Calculated properties

Q: What does LAK give for cubic TaRuPd4 [F-43m] (on the lattice of TaRuNi4)?
A: The mean density of states in a window of roughly ±0.2 eV centred on E_F is 0.744 states/eV per atom.

Q: What does PET-OMat-S (machine-learned potential) give for CsSiS3 [P-1]?
A: The atomic volume is 29.3 Å^3/atom.

Task: estimate the GGA-PBEsol result for WMo5N3 [P3m1].
Answer: C33 544.8 GPa, C44 127.4 GPa, Poisson's ratio from the Hill-averaged bulk and shear moduli 0.347, aggregate compressional wave velocity V_P 6.667 km s⁻¹, transverse wave speed c_T in a polycrystalline solid 3.223 km s⁻¹ and Debye temperature Θ_D from the average sound velocity 474.1 K

Task: estimate the r²SCAN result for Ta3Fe5 [R32].
Answer: formation energy per atom 0.08 eV/atom

Task: estimate the GGA-PBEsol result for triclinic BaSbH [P1] (-1.5% biaxial strain in the (010) plane).
Answer: cell parameter a 5.284 Å, lattice constant b 5.478 Å, unit-cell parameter c 6.442 Å, D_calc 5.288 g/cm³, average nearest-neighbor distance ⟨d_NN⟩ 2.128 Å and shortest bond length from Sb to its first coordination sphere 2.708 Å

Task: estimate the HSE06 result for Na3VSe4 [Immm].
Answer: calculated E_gap 2.19 eV

Task: estimate the HSE06 result for monoclinic Cd4HgS4Te [Cm].
Answer: shortest bond length from S to its first coordination sphere 2.548 Å and maximum first-shell bond length around sulfur 2.579 Å

Task: estimate the LDA result for trigonal ZnBeSeTe [P3m1].
Answer: formation energy per atom -0.49 eV/atom